CTe2 in P6_3/mmc, no. 194 was studied in LDA, where its calculated E_g equals 0.00 eV.
Ge2ZrTiO6 in Pm, no. 6 was studied in PBEsol, where its harmonic average of the effective mass of holes over crystal directions equals 1.435 m_0.
Within PBEsol, Hf2Co2SiGe3 in Amm2, no. 38 is found to have a ΔE_f of -0.46 eV per atom.
the titanium selenide Ti3Se4 in P6_3/m, no. 176 was studied in SCAN+rVV10 (remark: doubtful: it includes the strain energy of another functional's geometry), where its ΔE_f equals -1.33 eV per atom.
HSbS2 in C2/m was studied in HSE06+D3, where its volume equals 21.6 Å3/atom.
Ni2Mo3O8 in P63mc (-1% biaxial strain in the (0001) plane) was studied in PBEsol+DMFT (remark: doubtful: a label or description may not fit the structure that was computed), where its largest screened d-shell local moment in the paramagnetic phase equals 1.868 Bohr magnetons and its largest instantaneous d-shell magnetic moment equals 1.919 Bohr magnetons.
Within PBEsol, the barium nitride BaN6 in P2_1/m, no. 11 is found to have a calculated E_g of 3.82 eV.
Within r2SCAN, the W-Rh-Al compound WRh4Al3 in I4/mmm, no. 139 is found to have a theoretical density of 10.05 g/cc, an average nearest-neighbor distance of 2.624 angstrom, an a of 4.391 angstrom, a unit cell dimension c of 11.59 angstrom and a mean distance d_avg of the 8 nearest atoms from the Rh site of 2.630 angstrom.
Within r2SCAN, ordered Ge0.75Si0.25 in P2_1/m, no. 11 (-2% biaxial strain in the (001) plane) is found to have an a of 6.395 angstrom, a unit-cell parameter b of 3.873 angstrom, a unit cell dimension c of 6.893 angstrom, a theoretical density of 4.785 g/cc, an average nearest-neighbor distance of 2.386 angstrom and a minimum first-shell coordination distance d_min of Si of 2.354 angstrom.
Within PBEsol+SOC, the Co-Pt compound CoPt4 in R-3m, no. 166 (spins parallel) is found to have a net magnetic moment μ of 0.50 μB/atom.
Ba4SiGe3N8 in P-4 was studied in PET-OMAD-S (machine-learned potential), where its volume equals 15.3 Å3/atom.
In4Al3P4As3 in R3m, no. 160 was studied in r2SCAN, where its theoretical density equals 4.312 g/cc, its average nearest-neighbor distance equals 2.459 angstrom, its a equals 4.103 angstrom, its unit cell dimension c equals 70.43 angstrom and its mean distance d_avg of the 4 nearest atoms from the As site equals 2.534 angstrom.
the barium iron bismuth oxide Ba2FeBiO6 in Fm-3m, no. 225 was studied in r2SCAN (remark: not the ground state; doubtful), where its average nearest-neighbor distance equals 2.148 angstrom.
Within r2SCAN, HfW2Sn in P21/m is found to have a volume of 18.7 Å3/atom.
Within r2SCAN, the thallium gallium fluoride TlGaF6 in R-3, no. 148 is found to have a c33 of 84.05 GPa, a c44 of 45.17 GPa, a polycrystalline Poisson's ratio ν (Hill average) of 0.211, a polycrystalline P-wave velocity of 3.331 km s⁻¹, a v_t (polycrystal) of 2.017 km s⁻¹ and an elastic Debye temperature θ_D of 280.3 K.
Within rev-vdW-DF2, LaGeTe3 in P-31m is found to have a ΔE_f of -0.73 eV per atom.